{"compound": "TcCdF₆", "space_group": "R3̄", "method": "DFT (r2SCAN)", "effective density of valence states at 300 K [per cm³]": 7.1e+20, "distance to the next valence band of its spin [eV]": 0.00, "distance to the valence top of the other spin [eV]": 2.48}